Simulation summary

orthorhombic CaAl₂S₂Se₂ (#66), V(Ca)⁰ center, cell size N_atoms = 56; HSE06 (remark: doubtful); net spin moment of the cell 2 μB